Simulation summary

* the reaction Zr(CH3)* → Zr(CH2)* + H* on Si-terminated ZrSi2(021) (axes c < a < b): optB88-vdW//rev-vdW-DF2 (remark: the same calculation in rev-vdW-DF2 missed its lab check; the barrier may be too low, as DFT didn't follow the whole path) Ea from the adsorbed reactant 1.13 eV
* bare WC(0001), ending in W, etch step NF3(g) → F (on 3 W) + NF2 (on 1 W) (NF3 breaking its N-F bond), 0.88 nm² cell: r2SCAN+rVV10 F-N separation at the saddle point (bond broken in the reaction) 1.62 Å, lower bound on ν‡, the imaginary frequency at the saddle point 347 cm-1
* amorphous HfO2 with 6.7 OH per nm², reaction O-H* + HfI4 → O-HfI3* + HI at a full inhibitor layer of butanethiol (bound by BuSH + OH* → C4H9S* + H2O; 3.3 per nm²), less one molecule per cell,, 1.19 nm² cell: r2SCAN+rVV10 (remark: an unconfirmed saddle; one patch of a glass that a learned potential made) length of the reacting H–I bond in the transition-state structure 1.73 Å, length of the reacting Hf–O bond in the transition-state structure 1.91 Å, length of the reacting O–H bond in the transition-state structure 1.55 Å, length of the reacting Hf–I bond in the transition-state structure 3.43 Å
* gas-phase dissociative electron attachment e⁻ + AlH(tBu) → AlH + tBu⁻: r2SCAN-D4//ωB97X-D3(BJ) (remark: not checked against measurements) Eth (thermochemical, 0 K) 1.70 eV
* Ti(0001) substrate with a pseudomorphic V coating: rev-vdW-DF2 (remark: the same calculation in r2SCAN+rVV10 missed its lab check on wetting; the program warned about an electronic state; the slab's magnetism may be an artefact; a layer relaxed to another structure in this method) −E_ads per atom for the first monolayer, relative to free atoms (positive = bound) 5.01 eV
* wurtzite aluminum nitride (P6_3mc, hexagonal), Hf_{Al}, q = +1: HSE06 Hf–N distance to the 3 nearest N neighbors 2.01 Å, stretching force constant between hafnium and each of its 3 nearest nitrogen atoms 17.0 eV/Å², Hf–N distance (4th nearest N atom) 2.04 Å, spring constant along the line from hafnium to the 4th closest nitrogen atom 13.7 eV/Å²
* Ge(100)-2×1 saturated with one OH and one H per dimer (OH groups aligned on one side of the row), band of the symmetric C-H stretch of CH3 bonded to N (mixed with the C-H stretch of CH2 bonded to C and N; 3 modes per cell) at the reacting site after the step O-H* + Hf(NEtMe)4 → O-Hf(NEtMe)3* + HNEtMe, computational cell 1.3 nm² in area: r2SCAN+rVV10 (remark: not checked against measurements; this method's intensities are noisy on Si and Ge, and weak ones by twofold or more; the product may have lower forms) per-cell infrared absorption intensity for light polarized normal to the surface 130 km/mol
* YPdGa (Pnma), r2SCAN structure, axes b < a < c: r2SCAN + Boltzmann transport with a constant mean free path (remark: not checked against measurements) transverse Lorentz-force magnetoresistance Δρ/ρ (mean over three axes, B × MFP = 100 T nm) 2.3 %, transverse Lorentz-force magnetoresistance Δρ/ρ (mean over three axes, B × MFP = 1000 T nm) 52 %, relative resistivity change from orbital motion in a longitudinal magnetic field, averaged over three axes at Bℓ = 100 T nm 1.3 %, relative resistivity change from orbital motion in a longitudinal magnetic field, averaged over three axes at Bℓ = 1000 T nm 22 %
* non-crystalline In-Ga oxide of metal composition In:Ga = 3:1, O atom (bonded to 2 In and 2 Ga; to 1 In and 2 Ga without the defect; 3.50 Å from the defect) at an O vacancy (charge +2; the missing O was bonded to 1 In and 2 Ga; nearest metals Ga at 2.0 Å, Ga at 2.1 Å, In at 2.2 Å, Ga at 3.2 Å and In at 3.2 Å): LAK on r2SCAN geometries (remark: such values missed their lab check; a learned potential made the glass) ¹⁷O QCC (C_Q) -2.61 MHz
* Al8Mo3 (C2/m), stoichiometric crystal, cell with β = 101°: RPBE + transition-state theory with r2SCAN vibrations (remark: the same calculation in r2SCAN missed its lab check on diffusion in compounds; a lower path may exist) -d ln D/d(1/kBT) at 300 °C, D being the net-transport (not tracer) diffusivity of Al along a 2.94 eV, log10 D_Al (cm²/s) at 100 °C, ∥ a, net transport, not tracer -40.5, log10 D_Al (cm²/s) at 300 °C, ∥ a, net transport, not tracer -26.6, log10 D_Al (cm²/s) at 400 °C, ∥ a, net transport, not tracer -22.8
* Mo(110) (bare) against a-Si3N4 terminated by NH2 at 4.3 per nm² and NH at 4.3 per nm², initial uptake of bis(tert-butylimido)bis(dimethylamido)molybdenum after the inhibitor bis(dimethylamino)dimethylsilane (100 Pa; a layer with a one-molecule gap in each cell wherever it stays), p_precursor = 10 Pa: transition-state theory on rev-vdW-DF2//r2SCAN+rVV10 (no better than guessing on published processes) (remark: this method missed its lab check on sticking probabilities; first steps on ideal surfaces, not a film's selectivity; one patch of a glass that a learned potential made; the limits are for a further step that takes 1 s or no time; the slab has a lower form; this approach missed its lab check on selectivity; uptake on Mo(110) is rough) lower bound on the base-10 logarithm of the uptake rate on Mo(110) relative to Si3N4 at 150 °C 3.0, lower bound on the base-10 logarithm of the uptake rate on Mo(110) relative to Si3N4 at 250 °C -0.3, lower bound on the base-10 logarithm of the uptake rate on Mo(110) relative to Si3N4 at 350 °C -2.6, upper limit of log10(R_Mo(110)/R_Si3N4) for uptake at 150 °C 6.9, upper limit of log10(R_Mo(110)/R_Si3N4) for uptake at 250 °C 6.4, upper limit of log10(R_Mo(110)/R_Si3N4) for uptake at 350 °C 5.2
* Cu(111) (clean surface), reaction Ru(tmm)(CO)3 → Ru(tmm)(CO)2* + CO* (Ru(tmm)(CO)3 = tricarbonyl(trimethylenemethane)ruthenium) at a full inhibitor layer of hexanethiol (bound by HexSH → C6H13S* + ½ H2; 6.1 per nm²), 1.48 nm² of surface per supercell: r2SCAN+rVV10 (remark: not checked against measurements; a surface atom is drawn up, over an unknown barrier; from a constrained structure, not a true saddle) ΔETS (vs. separated reactants) 8.33 eV, ETS − EIS, with the adsorbed state as initial state (IS) 8.64 eV, ΔETS, inhibited minus uninhibited surface, each at its best site 9.08 eV
* Hg2Cd (I4/mmm, tetragonal): PBEsol (remark: the lattice has imaginary phonons at 295 K in one or more functionals) lattice parameter along the a axis 3.950 Å, unit-cell parameter c 8.605 Å [lab value: a = 3.965, c = 8.607 Å (C11b)]
* substrate-free ZrO2 film 2 cation layers thick, cut parallel to the (211) plane of the antipolar Pbca crystal, indexing cell: 10.1 × 5.3 × 5.1 Å, adsorbates: none: r2SCAN+rVV10 (remark: not checked against measurements; it may have no barrier to the lower form; only metastable) surface stress f along the 7.32 Å cell axis (f > 0 for tension) 3.71 N/m, tension-positive surface stress at right angles to the cell's 7.32 Å side 3.52 N/m, magnitude of the surface shear stress along the 7.32 Å cell edge 0.20 N/m
* θ-copper dialuminide, Mg_{Al}: r²SCAN (remark: not checked against measurements) P_min, lowest principal value of the elastic dipole tensor Pij (P > 0 for expansion) 2.2 eV, P2, elastic dipole tensor eigenvalue with P1 ≤ P2 ≤ P3 (positive for expansion) 2.5 eV, P1 (elastic dipole principal values ordered P1 ≥ P2 ≥ P3, positive for dilatation of the crystal) 3.9 eV
* interstitial B in the coincidence interface between Ta-terminated WC-type TaN(0001) and Si-terminated CoSi2(111), 1 solute per 0.86 nm², 7:12 surface unit cell match, twist angle 10.9°, TaN strain -2.2% and -2.2%: r²SCAN (remark: this method missed its lab check; an idealized interface, with no sites tried inside the TaN; the conductor would break within itself first) Rice-Wang change in work of separation per solute atom, solute on the CoSi2 fracture surface (negative if embrittling) 0.67 eV, solute effect on work of separation, ΔW_sep per unit area, solute on the CoSi2 cleavage surface 0.13 J/m²
* amorphous Si3N4 surface with 4.3 NH2 nm⁻² and 4.3 NH nm⁻², reaction N-H* + Ru(EtCp)2 → N-Ru(EtCp)* + EtCpH (Ru(EtCp)2 = bis(ethylcyclopentadienyl)ruthenium) at a full inhibitor layer of acetic acid (bound by AcOH + NH2* → C2H3O2* + NH3; 4.3 per nm²), less one molecule per cell,, 1.16 nm² of surface per supercell: r2SCAN+rVV10 (remark: a spectator ligand has slipped on or left its metal; an unconfirmed saddle; one patch of a glass that a learned potential made; the slab has a lower form) QTAIM charge of the reacting N atom at the transition state -1.95 e, QTAIM charge of the reacting H atom at the transition state 0.14 e, QTAIM charge of the reacting Ru atom at the transition state 0.79 e, QTAIM charge of the reacting C atom at the transition state -0.13 e
* H3O⁺-assisted cleavage of the Si–O bond by HF in water for the Si(OSiH3)2(OCH3)-OSiH3 cluster model of SiO2, 3 additional explicit water molecules, 1 M preassociated etchant, alternative associative pathway, not the lowest path found: LC-ωPBE-D3(BJ)/SMD//B3LYP-D4 (remark: this method missed its lab check) free energy of activation ΔG_act (25 °C, max. rise from reactants or any prior minimum) 67.0 kJ/mol
* H-terminated Si(001)-(2×1), reaction H* + H* → H2(g) (recombinative desorption) at facing atoms of two dimer rows (Si-H and Si-H), slab model with a 2.36 nm² lateral cell: transition-state theory on RPBE//r2SCAN+rVV10 (remark: r2SCAN+rVV10 missed its lab check on barriers) log k (base 10, s⁻¹), 400 °C -3.8, log k (base 10, s⁻¹), 600 °C 0.2, log k (base 10, s⁻¹), 800 °C 2.7, log k (base 10, s⁻¹), 1000 °C 4.4
* atomic O adsorbed on bare tetragonal SrTiO3(001), TiO2-ended, adsorbate loading of 0.83 per nm²: rev-vdW-DF2//r2SCAN+rVV10 (remark: not checked against measurements; the real surface's reconstruction is left out) Ead (negative values indicate attraction to the surface) -2.90 eV, adsorption energy per half O2 molecule consumed, free O2 as reference 0.18 eV
* an isolated pair of neutral Sc and Ta atoms, lowest electronic state found, relative to the separate atoms: scalar-relativistic Hartree-Fock (remark: not checked against measurements) interatomic potential at 0.3 Å 8672.5 eV, interatomic potential at 0.35 Å 5782.5 eV, interatomic potential at 0.4 Å 3957.1 eV, interatomic potential at 0.45 Å 2758.8 eV, interatomic potential at 0.5 Å 1972.6 eV, interatomic potential at 0.6 Å 1082.2 eV
* splitting of the cyclic adsorbate CH2CH2CHCHCH into adsorbed CpH and one hydrogen adatom on the silicon-terminated (110) facet of Mo3Si: rev-vdW-DF2 (remark: this method missed its lab check) Ea from the adsorbed reactant 0.79 eV
* gas-phase reaction AlMe2Cl(PH3) → AlMe2Cl + PH3: ωB97M(2)//PBE0-D3(BJ) (remark: this method missed its lab check) bond dissociation enthalpy (BDE) at 298 K 46.3 kJ/mol
* loss of one H from AlH2(N(CH3)2)* to form AlH(N(CH3)2)* and H* on Al-terminated RuAl(100): harmonic transition-state theory on optB88-vdW//rev-vdW-DF2 (remark: the same calculation in rev-vdW-DF2 missed its lab check on barriers) log10 of the forward rate coefficient in s⁻¹ at 200 °C 4.2, log10 of the forward rate coefficient in s⁻¹ at 300 °C 5.8, log10 of the forward rate coefficient in s⁻¹ at 400 °C 6.9, log10 kb (s⁻¹ per site, unit coverages) at 300 °C 9.8, log10 γ at 300 °C, γ = reaction probability per gas-surface collision 0.0